First-principles data

Task: estimate the r2SCAN meta-GGA result for Rb2HgCdF6 (I4/m).
Answer: computed direct band gap 2.46 eV

Q: What does HSE06 hybrid DFT give for TlAuS2 (Cmcm)?
A: The computed direct band gap is 1.67 eV, the computed band-gap energy (incl. SOC) is 1.17 eV, the calculated density is 6.26 g/cm^3 and the decomposition energy (negative if stable) is 52 meV/atom.

Task: estimate the HSE06 hybrid DFT result for Ce3Ni3Sb4 (I-43d).
Answer: computed direct band gap 0.89 eV

Q: What does HSE06 hybrid DFT give for MgVO2 (I4_1/amd)?
A: The computed direct band gap is 3.75 eV, the calculated density is 4.62 g/cm^3 and the decomposition energy (negative if stable) is 8 meV/atom.

Task: estimate the HSE06 hybrid DFT result for Sc3InO6 (Pcca).
Answer: computed direct band gap 4.89 eV

Q: What does HSE06 hybrid DFT give for In2TeSe (R3m)?
A: The computed direct band gap is 1.21 eV, the computed band-gap energy (incl. SOC) is 1.10 eV, the calculated density is 5.12 g/cm^3 and the decomposition energy (negative if stable) is 19 meV/atom.

Q: What does HSE06 hybrid DFT give for Ca2LaMoO5N (P2_1)?
A: The computed direct band gap is 3.57 eV and the computed band-gap energy (incl. SOC) is 3.39 eV.

Task: estimate the HSE06 hybrid DFT result for NbS2I2 (C2/m).
Answer: computed direct band gap 2.34 eV

Task: estimate the HSE06 hybrid DFT result for RbK2VO4 (Pnma).
Answer: computed direct band gap 5.64 eV and computed band-gap energy (incl. SOC) 5.64 eV

Q: What does HSE06 hybrid DFT give for Cs2HgSnS4 (Pbca)?
A: The computed direct band gap is 3.07 eV.

Q: What does HSE06 hybrid DFT give for Gd2V2O2Se3 (R-3m)?
A: The computed direct band gap is 2.87 eV and the computed band-gap energy (incl. SOC) is 2.59 eV.

Task: estimate the HSE06 hybrid DFT result for CaAl2GeO6 (P-1).
Answer: computed direct band gap 5.93 eV and computed band-gap energy (incl. SOC) 5.70 eV

Q: What does HSE06 hybrid DFT give for BaNiO2 (Cmcm)?
A: The computed direct band gap is 2.68 eV and the computed band-gap energy (incl. SOC) is 2.68 eV.

Q: What does HSE06+D3 give for Mg3OsI8 (P63mc)?
A: The computed direct band gap is 2.91 eV, the calculated density is 5.77 g/cm^3 and the decomposition energy (negative if stable) is 80 meV/atom.

Task: estimate the HSE06 hybrid DFT result for orpiment (As2S3).
Answer: computed direct band gap 2.94 eV
Measurements on As2S3 (phase not stated) find a smallest direct gap of 2.9 eV (single crystal, 10 K, strong direct-transition edge, optical absorption).

Task: estimate the HSE06+D3 result for BaSrTeS (R3m).
Answer: computed direct band gap 2.78 eV, calculated density 4.81 g/cm^3 and decomposition energy (negative if stable) 68 meV/atom